Calculated properties

fluorine-passivated Si(100)-2×1 surface with one fluorine atom on each dimer atom, etch step (*Si)2(*SiF)SiF + F2(g) → (*Si)2SiF2 + *SiF2 (F2 breaking the Si-Si dimer bond; doped with P; P in place of a subsurface Si, two bonds from the site), lateral cell size: 1.18 nm² | r²SCAN+rVV10 (remark: a state is metallic, and so sensitive to the k-mesh; for very heavy doping, and the dopant's effect is uncertain by about 0.1 eV) | Δμ⊥ per cell (outward positive, post-step minus pre-step surface, any gas product gone) -0.01 e Å